Calculations on (Y, Nb) co-doped SrZrO3 perovskite (1 Y and 1 Nb on Zr sites per 8 f.u.) (lowest arrangement found, stress-free, space group P-1, pseudocubic axes a ≤ b ≤ c) with PBEsol (remark: not checked against measurements) yield a cell parameter a of 4.087 Å, a cell length b of 4.098 Å, a unit cell parameter c of 4.101 Å, a formula unit volume Vfu of 68.67 Å³, a mean angle subtended at a shared anion by adjacent octahedral cations of 154.5 deg and a max(abs(α − 90°), abs(β − 90°), abs(γ − 90°)) of 0.6 deg.
Calculations on Ca-doped layered hexagonal ZnO (25% of cation sites, layers held flat) (clamped to the wurtzite phase's (0001) plane at +3% biaxial strain, one quasi-random Zn36Ca12O48 cell) with r2SCAN (remark: not checked against measurements) yield a unit-cell parameter a of 3.480 Å and a c lattice parameter of 4.687 Å.
With r2SCAN+rVV10, we obtain for (In, Y)-codoped AlN in the rocksalt structure (16.7% and 16.7% of cation sites, respectively) (stress-free, one quasi-random Al32In8Y8N48 cell) (remark: not checked against measurements) a unit-cell parameter a of 4.349 Å.
Calculations on polar orthorhombic (Pca21) Hf0.75Zr0.25O2 with Al on 6.25% of the cation sites and compensating vacancies on 1.56% of the O sites (stress-free, one quasi-random Hf23Zr7Al2O63 cell) with LDA (remark: not checked against measurements) yield a unit-cell parameter a of 5.175 Å, a b-axis length of 4.967 Å and a c lattice parameter of 4.995 Å.
Calculations on cubic (B1) GaN with 18.8% Mg on the cation sublattice and 6.25% compensating vacancies on the N sublattice (stress-free, one quasi-random Ga39Mg9N45 cell) with r2SCAN+rVV10 (remark: not checked against measurements) yield a unit-cell parameter a of 4.256 Å.
Calculations on layered hexagonal (held flat) AlN with Zr on 6.25% of the cation sites and compensating vacancies on 2.08% of the cation sites (clamped to the wurtzite phase's (0001) plane at +2% biaxial strain, one quasi-random Al44Zr3N48 cell) with r2SCAN (remark: not checked against measurements) yield a unit-cell parameter a of 3.216 Å and a c lattice parameter of 4.345 Å.
With LDA, we obtain for (Ga, Ta) co-doped BaTiO3 perovskite (1 Ga and 1 Ta on Ti sites per 8 f.u.) (lowest arrangement found, stress-free, space group Cm, pseudocubic axes a ≤ b ≤ c) (remark: not checked against measurements) a cell parameter a of 3.954 Å, a cell length b of 3.954 Å, a unit cell parameter c of 3.965 Å, a formula unit volume Vfu of 62.00 Å³ and a mean angle subtended at a shared anion by adjacent octahedral cations of 176.0 deg.
With LDA, we obtain for zb-ZnO:Na,Y with Na on 4.17% and Y on 4.17% of cation sites (stress-free, one quasi-random Zn44Na2Y2O48 cell) (remark: not checked against measurements) a unit-cell parameter a of 4.532 Å.
Calculations on zinc blende GaN with Zn on 25% of the cation sites and Mo on 8.33% of the cation sites (stress-free, one quasi-random Ga32Zn12Mo4N48 cell) with LDA (remark: not checked against measurements) yield a unit-cell parameter a of 4.495 Å.
Calculations on Be-Ge co-doped wurtzite GaN with 12.5% Be and 12.5% Ge on the cation sites (stress-free, one quasi-random Ga36Be6Ge6N48 cell) with LDA (remark: not checked against measurements) yield a unit-cell parameter a of 3.105 Å and a c lattice parameter of 5.062 Å.
With r2SCAN, we obtain for polar orthorhombic (Pca21) HfO2 with Pr on 18.8% of the cation sites and compensating vacancies on 4.69% of the O sites (stress-free, one quasi-random Hf26Pr6O61 cell) (remark: not checked against measurements; the polar phase is strongly distorted) a unit-cell parameter a of 5.290 Å, a b-axis length of 5.137 Å and a c lattice parameter of 5.185 Å.
With LDA, we obtain for layered hexagonal (held flat) AlN with Zn on 25% of the cation sites and Ge on 25% of the cation sites (stress-free, one quasi-random Al24Zn12Ge12N48 cell) (remark: not checked against measurements) a unit-cell parameter a of 3.288 Å and a c lattice parameter of 4.369 Å.
With r2SCAN+rVV10, we obtain for polar orthorhombic (Pca21) HfO2 with Ca on 3.12% of the cation sites and Mo on 3.12% of the cation sites (stress-free, one quasi-random Hf30CaMoO64 cell) (remark: not checked against measurements) a unit-cell parameter a of 5.237 Å, a b-axis length of 5.022 Å and a c lattice parameter of 5.051 Å.
Calculations on GaN, layered hexagonal, buckling suppressed by constraint, cation-site dopants Ca (8.33%) and Hf (8.33%) (clamped to the wurtzite phase's (0001) plane at +2% biaxial strain, one quasi-random Ga40Ca4Hf4N48 cell) with PBEsol (remark: not checked against measurements) yield a unit-cell parameter a of 3.331 Å and a c lattice parameter of 4.821 Å.
With PBEsol, we obtain for polar orthorhombic (Pca21) Hf0.5Zr0.5O2 with K on 6.25% of the cation sites and compensating vacancies on 4.69% of the O sites (stress-free, one quasi-random Hf15Zr15K2O61 cell) (remark: not checked against measurements; a more distorted form of the stress-free polar phase is lower) a unit-cell parameter a of 5.261 Å, a b-axis length of 5.022 Å and a c lattice parameter of 5.113 Å.
With LDA, we obtain for rocksalt-structured ZnO with substitutional Ca at a cation fraction of 41.7% (stress-free, one quasi-random Zn28Ca20O48 cell) (remark: not checked against measurements) a unit-cell parameter a of 4.444 Å.